| Formula | Symmetry | Case | Theory | Result |
|---|---|---|---|---|
| Ag2Co2TeO6 | C2/m | - | r2SCAN meta-GGA | D_calc 6.074 g/cc; mean nearest-neighbour (NN) spacing 1.994 Å; a-axis lattice constant 5.328 Å; b lattice parameter 9.176 Å; cell length c 6.323 Å; angle between the a and c axes of the conventional cell 99.74 degrees |
| 2H-CrS2 | P6_3/mmc | - | DD-RSH-CAM | calculated maximum bandgap in the neighbourhood of the Fermi energy 0.857 eV; calculated HOMO-LUMO gap 0.857 eV |
| K4H3F | I4/mmm | - | SevenNet-0+D3(BJ) (machine-learned potential) | softest optical mode frequency at q = 0 (negative if unstable) 82.19 cm-1 |
| ReSeTe | P-1 | two-dimensional crystal, 1-layer slab | rVV10 | VBM depth below vacuum 5.0 eV |